- barium chromium manganese oxide (Ba3Cr2MnO9) in #5: PBE+U formation energy from the elements -2.57 eV atom⁻¹
- zirconium tungsten oxide (ZrWO5) in #25: DFT (PBE) theoretical E_g^dir 1.889 eV
- CsKH6SnO6 in R3, +2% biaxial strain in the (0001) plane: DFT-LDA theoretical bandgap energy 3.43 eV
- sodium gallium selenide (NaGaSe2) in #140: GW (G0W0@PBE) theoretical bandgap energy 2.71 eV